Calculated properties

Compound & Symmetry & Method & Result \\
\hline
VAsTe & Immm, no. 71 & r²SCAN & ρ × λ (worst axis) 69.4 ×10⁻¹⁶ Ω m² \\
TaNb2In & P4/mmm & r²SCAN & ρ × λ (worst axis) 23.6 ×10⁻¹⁶ Ω m² \\
Fe2TiIn & P4/mmm, no. 123 & r²SCAN & ρ × λ (worst axis) 12.5 ×10⁻¹⁶ Ω m²; spin polarisation of the current 55 % \\
LaIrSn3 & Pmn2_1, no. 31 & r²SCAN & ρ × λ (worst axis) 55.9 ×10⁻¹⁶ Ω m² \\
Au2Bi & I4/mmm & r²SCAN & ρ × λ (worst axis) 12.4 ×10⁻¹⁶ Ω m² \\
MgAg3Ga6 & Cmc2_1, no. 36 & r²SCAN & ρ × λ (worst axis) 22.5 ×10⁻¹⁶ Ω m² \\
CrZn3 & Cmcm, no. 63 & r²SCAN & ρ × λ (worst axis) 41.2 ×10⁻¹⁶ Ω m² \\
SrMg2Si & P4/nmm, no. 129 & r²SCAN & ρ × λ (worst axis) 562 ×10⁻¹⁶ Ω m² \\
La3NiAu3 & Imm2, no. 44 & r²SCAN & ρ × λ (worst axis) 21.1 ×10⁻¹⁶ Ω m² \\
RuIBr2 & Amm2, no. 38 & r2SCAN+rVV10 & ρ × λ (worst axis) 187 ×10⁻¹⁶ Ω m² \\
ZrNiBC & P4/nmm, no. 129 & r²SCAN & ρ × λ (worst axis) 12.6 ×10⁻¹⁶ Ω m² \\
ScPd9Bi2 & P4/mmm, no. 123 & r²SCAN & ρ × λ (worst axis) 45.2 ×10⁻¹⁶ Ω m² \\
Sc5Ga2Te2 & Cmce & r²SCAN & ρ × λ (worst axis) 58.2 ×10⁻¹⁶ Ω m²; spin polarisation of the current 90 % \\
Sc3Se & Cmcm & r²SCAN & ρ × λ (worst axis) 113 ×10⁻¹⁶ Ω m² \\
Sr2CaZn & Imm2, no. 44 & r²SCAN & ρ × λ (worst axis) 68.3 ×10⁻¹⁶ Ω m² \\
Sr2AgAu4Sb3 & P-4m2, no. 115 & r2SCAN+rVV10 & ρ × λ (worst axis) 37.0 ×10⁻¹⁶ Ω m² \\